InGaP2O8 [C2] by HSE06+BSE => ground-state direct-exciton binding energy 1.521 eV, energy of the first bright exciton 4.563 eV, n(589 nm) with excitonic effects 1.622
H2 K1 N1 [P21/m, monoclinic] by G0W0+BSE => ground-state direct-exciton binding energy 1.056 eV, energy of the first bright exciton 4.398 eV, n(589 nm) with excitonic effects 1.649
Ge3 O8 Ti1 [C2/m, monoclinic] by HSE06+BSE => ground-state direct-exciton binding energy 0.711 eV, n(589 nm) with excitonic effects 2.153
HfThCl8 [I-4m2], +1.5% biaxial strain in the (110) plane by HSE06+BSE (remark: doubtful) => ground-state direct-exciton binding energy 0.851 eV, energy of the first bright exciton 4.133 eV, n(589 nm) with excitonic effects 2.161
InNbO4 (indium niobate) [Cmcm, orthorhombic] by HSE06+BSE => ground-state direct-exciton binding energy 0.913 eV, energy of the first bright exciton 4.473 eV, n(589 nm) with excitonic effects 1.978
Ag1 Al2 C2 Cl8 Cu1 O2 [P1, triclinic], ε_[010] = +0.75%, uniaxial by HSE06+BSE => ground-state direct-exciton binding energy 3.074 eV, energy of the first bright exciton 3.619 eV
α-lithium iodate by HSE06+BSE => ground-state direct-exciton binding energy 1.117 eV, energy of the first bright exciton 4.220 eV, n(589 nm) with excitonic effects 2.079 [expt.: refractive index = 1.883 (hexagonal, at 633 nm)]
Be5 O6 Zn1 [P31m, trigonal] by HSE06+BSE => ground-state direct-exciton binding energy 0.658 eV, energy of the first bright exciton 6.467 eV, n(589 nm) with excitonic effects 1.763
perovskite potassium zinc fluoride [Pm-3m, cubic], biaxial ε∥ = +3%, (001) plane by G0W0+BSE => ground-state direct-exciton binding energy 1.141 eV, energy of the first bright exciton 8.227 eV, n(589 nm) with excitonic effects 1.505 [expt.: unstrained KZnF3 (Pm-3m): refractive index = 1.53 (at 589 nm)]
Mg5ZnO6 [P-6m2] by HSE06+BSE => ground-state direct-exciton binding energy 0.812 eV, energy of the first bright exciton 3.773 eV, strong-absorption onset (α = 10 μm⁻¹) 3.650 eV, 589 nm reflectivity 8.212 %, real refractive index (589 nm) 1.803
w-BN [P63mc] by HSE06+BSE => ground-state direct-exciton binding energy 0.585 eV, energy of the first bright exciton 9.454 eV, n(589 nm) with excitonic effects 2.194 [expt.: BN (hexagonal, P63/mmc): exciton binding energy = 130 meV, or 0.13 eV; BN (phase not stated): refractive index = 2.1]
scheelite-type CaMoO4 [I41/a], +2% uniaxial strain along [001], other dimensions held by HSE06+BSE => ground-state direct-exciton binding energy 1.434 eV, energy of the first bright exciton 3.819 eV, n(589 nm) with excitonic effects 2.092 [expt.: unstrained CaMoO4 (powellite, tetragonal, I41/a): refractive index = 1.974 (at 589 nm)]